Computed values

- In$_{5}$ZnPd$_{6}$ (C2/m), (010) surface, 13.7 Å thin film: BEEF-vdW (remark: doubtful: it includes the strain energy of another functional's geometry) surface energy 0.70 J/m²
- NiRuScSi$_{2}$ (I$\bar{4}$m2), neutral nickel vacancy defect (VNi), 25-atom host supercell: DFT (r2SCAN) density of states within about 0.4 eV of the Fermi level 0.485 states/eV per atom
- Al$_{2}$AuTi$_{3}$ (P4/mmm), (110) surface, 6.0 Å thin film: MACE-MPA-0 (machine-learned potential) surface energy 1.60 J/m²
- SnNiSc (F$\bar{4}$3m), (110) surface, 8.6 Å thin film: vdW-DF-cx density of states within about 0.2 eV of the Fermi level 0.734 states/eV per atom
- NbTa$_{2}$P (Cmcm), (010) surface, 4.8 Å thin film: DFT (r2SCAN) surface energy 2.68 J/m²
- Fe2Co2Pd (I4/mmm), (110) surface, 7.9 Å film: EAM (force field) surface energy 1.72 J/m²
- YHf2N3 (Immm): DFT (PBEsol) density of states within about 0.4 eV of the Fermi level 0.243 states/eV per atom
- LuRhSn (P-62m), (10-10) surface, 19.5 Å film: DFT (PBEsol) density of states within about 0.2 eV of the Fermi level 0.632 states/eV per atom
- Ge$_{5}$Si$_{7}$ (Pm), carbon-on-germanium substitution (CGe) (site 1 of 5), 1/10 substitution: DFT (PBEsol) substitution energy 1.32 eV
- orthorhombic calcium metagermanate perovskite, platinum-on-calcium substitution (PtCa), 1/8 substitution: DFT (r2SCAN) substitution energy 8.65 eV
- Cu2CdGeSe2Te2 (Fmm2): DFT (PBEsol) density of states within about 0.4 eV of the Fermi level 0.144 states/eV per atom
- δ′-Ti2N (I41/amd), Rh substituting for Ti, 1 in 20: optB88-vdW (remark: doubtful: it includes the strain energy of another functional's geometry) substitution energy 2.05 eV
- LiK$_{2}$As (Cmcm), neutral potassium vacancy defect (VK), 32-atom cell, chemical potentials of the pure elements: GAM (remark: doubtful: it includes the strain energy of another functional's geometry) defect formation energy 0.77 eV
- ordered MgS$_{0.5}$Te$_{0.5}$ (I$\bar{4}$2d), (110) surface, 6.4 Å thin film: hybrid DFT (HSE06) electron affinity 2.88 eV
- Bi$_{4}$Te$_{2}$S (C2/m): HSE06+D3(BJ) computed band gap 0.00 eV
- HgRb$_{2}$GeSe$_{4}$ (I$\bar{4}$2m), (001) surface, 6.9 Å thin film: hybrid DFT (HSE06) (remark: doubtful: it includes the strain energy of another functional's geometry) surface energy 0.53 J/m²
- Sn$_{2}$Co$_{2}$CuAg$_{3}$ (R$\bar{3}$m), neutral cobalt vacancy defect (VCo), 32-atom cell, chemical potentials of the pure elements: DFT (r2SCAN) (remark: doubtful) defect formation energy -0.44 eV
- SnSi6C2Ge5 (P1): rev-vdW-DF2 density of states within about 0.4 eV of the Fermi level 0.093 states/eV per atom
- YO$_{2}$ (C2/m), (010) surface, 7.4 Å thin film: DFT (PBEsol) ionization potential 4.15 eV
- Cr$_{23}$C$_{6}$ (Fm$\bar{3}$m), molybdenum-on-chromium substitution (MoCr) (3-fold site), 1/23 substitution: MS-B86bl substitution energy 0.62 eV
- Sn$_{2}$FeMn$_{3}$F$_{12}$ (C2): DFT (r2SCAN) volume 14.9 Å³ per atom
- ordered Ta$_{0.375}$Nb$_{0.625}$N (P3m1): TPSS density of states within about 0.4 eV of the Fermi level 0.119 states/eV per atom
- GaIrBa$_{2}$N (P4/mmm), cesium-on-barium substitution (CsBa), 1/12 substitution: DFT (r2SCAN) substitution energy 1.82 eV
- keatite (silica), palladium-on-silicon substitution (PdSi) (site 1 of 2), 1/12 substitution: M08-SO (remark: doubtful) computed widest gap near the Fermi level 5.458 eV [experiment: undoped SiO2 (phase not stated): band gap = 9.0 eV (300 K)]